VGe<sub>3</sub> [Pm-3n], neutral vanadium antisite on the Ge site, 32-atom cell, V-rich by PBE (remark: doubtful) => formation enthalpy -0.41 eV
Co [Fm-3m] by MEAM (force field) => K<sub>0</sub> 195 GPa; vs observed: bulk modulus = 187 GPa (fcc)